DFT results

crystal, symmetry, case, method, remark, formation energy [eV]
Al₅NP₄, "I4̄, No. 82", "V_{Al}× center (next to 1 N), pure-element reservoirs, 30-atom supercell", MACE-MPA-0+D3(BJ) (machine-learned potential), -, 3.93
AlInLa, "Pnma, No. 62", "In_{La}× center, pure-element reservoirs, 24-atom supercell", DFT (PBEsol), -, 1.90
Zn₆AgZr₂, "P6/mmm, No. 191", "V_{Zr}× center, pure-element reservoirs, 27-atom supercell", DFT (PBEsol), -, 2.41
Al₃InB₂P₆, "P1, No. 1", "V_{Al}× center (site 2 of 3), pure-element reservoirs, 24-atom supercell", vdW-DF2, "doubtful: the cell, or its vacuum, may be too small for this result", 3.32
Zn₂Cd₃Mg₃O₈, "C2/m, No. 12", "Cd_{Zn}× center, pure-element reservoirs, 32-atom supercell", HSE06 hybrid DFT, -, 1.05
Hf4InGa, P4/mcc, "neutral In-on-Ga antisite, 24-atom cell, from the pure elements", HSE06 hybrid DFT, doubtful: it includes the strain energy of another functional's geometry, 1.20
Ta2TiSi3C6, P3m1, "neutral Si vacancy (site 1 of 3), 36-atom cell, from the pure elements", HSE06 hybrid DFT, doubtful: it includes the strain energy of another functional's geometry, 6.53
Ca2Pd3NiAs4, P-4m2, "neutral Ni-on-As antisite (site 2 of 3), 30-atom cell, from the pure elements", r²SCAN+rVV10, -, 0.74
Al₄GaInAs₆, "P3m1, No. 156", "V_{As}× center (site 3 of 6), pure-element reservoirs, 48-atom supercell", MACE-MPA-0 (machine-learned potential), -, 3.64
NbLiTe₂, "P6₃/mmc, No. 194", "Te_{Li}× center, pure-element reservoirs, 32-atom supercell", r2SCAN meta-GGA, doubtful: it includes the strain energy of another functional's geometry, 5.28
Zn₃HgCd₂Te₆, "Pm, No. 6", "V_{Te}× center (site 6 of 6), pure-element reservoirs, 24-atom supercell", DFT (PBEsol), -, 1.87
Ru3Co5, Cmm2, "neutral Co vacancy (next to 6 Co and 6 Ru), 32-atom cell, Ru-rich", r2SCAN meta-GGA, -, 2.07
GaZn₂LaGe, "P4/nmm, No. 129", "V_{Ga}× center, pure-element reservoirs, 40-atom supercell", DFT (PBEsol), -, 1.36
ZnMgO₂, "C222, No. 21", "V_{Zn}× center (site 1 of 2), pure-element reservoirs, 24-atom supercell", LAK, doubtful: it includes the strain energy of another functional's geometry, 6.38
GaAlNP, Cm, "neutral P vacancy (site 3 of 3), 36-atom cell, from the pure elements", r²SCAN+rVV10, -, 3.00
CaCu2Sb2O4Se2, I4/mmm, "neutral Se interstitial, 44-atom cell, from the pure elements", rVV10, doubtful: it relaxed to a cell whose proportions differ from the given one's by over 8%, 1.17
Pt4Cu2Al9, P-1, "neutral Al vacancy (next to 6 Al and 5 Pt), 30-atom cell, from the pure elements", MACE-MPA-0 (machine-learned potential), -, 2.13
Zn₉AgCo₂, "P4/mmm, No. 123", "Ag_{Co}× center, pure-element reservoirs, 48-atom supercell", r²SCAN+rVV10, -, 0.13
Pd₂LaBaAs₂, "P3̄m1, No. 164", "V_{Pd}× center, pure-element reservoirs, 24-atom supercell", AM05, doubtful: it includes the strain energy of another functional's geometry, 1.21
WMo2S5Te, P3m1, "neutral W-on-Te antisite, 36-atom cell, from the pure elements", DFT (PBEsol), doubtful: it includes the strain energy of another functional's geometry, 4.18
HfTiCo2Cu2Al2, P-4m2, "neutral Al vacancy (8-fold site), 32-atom cell, from the pure elements", r²SCAN+SOC, -, 3.49
CrMn₂GeS₆, "R3, No. 146", "Cr_{Mn}× center (site 1 of 2), pure-element reservoirs, 30-atom supercell", r2SCAN meta-GGA, doubtful, -0.34
Pt₂VMoSe₈, "P2, No. 3", "Vac_{Se}× center (site 2 of 4), pure-element reservoirs, 24-atom supercell", rVV10, -, 0.97
scheelite-type VYO₄, "I4₁/a, No. 88", "neutral vanadium-on-Y antisite, pure-element reservoirs, 24-atom supercell", OFR2, doubtful: it includes the strain energy of another functional's geometry, 5.65
Ni₇PdGe₂Si₆, "Pm, No. 6", "V_{Ni}× center (next to 2 Ni, 2 Pd and 6 Si), pure-element reservoirs, 32-atom supercell", DFT (PBEsol), -, 2.24
Nb₄TaZrN₆, "P3m1, No. 156", "Ta_{Zr}× center, pure-element reservoirs, 48-atom supercell", HSE06 hybrid DFT, doubtful: it includes the strain energy of another functional's geometry, 1.23
Al2AsBi, I-42d, "neutral As interstitial, 32-atom cell, from the pure elements", DFT (PBEsol), -, 2.16
Al₃Cu₂Sr, "Cmcm, No. 63", "Cu_{Al}× center (8-fold site), pure-element reservoirs, 24-atom supercell", HSE06 hybrid DFT, doubtful: it includes the strain energy of another functional's geometry, 0.54
Ru₂Ba₃NaO₉, "P3̄m1, No. 164", "Na_{Ba}× center (site 1 of 2), pure-element reservoirs, 30-atom supercell", r²SCAN+SOC, -, 4.29
Al₃Ru₄Mo, "P4/mmm, No. 123", "Al_{Ru}× center, pure-element reservoirs, 32-atom supercell", SevenNet-l3i5 (machine-learned potential), -, 0.18
TiHf₇C₈, "C2/m, No. 12", "V_{C}× center (site 3 of 3), pure-element reservoirs, 32-atom supercell", HSE06 hybrid DFT, doubtful: it includes the strain energy of another functional's geometry, 1.28
Ti5MoC4Si2, P3m1, "neutral Si vacancy (next to 6 Ti), 48-atom cell, from the pure elements", r²SCAN+SOC, doubtful: it includes the strain energy of another functional's geometry, 2.12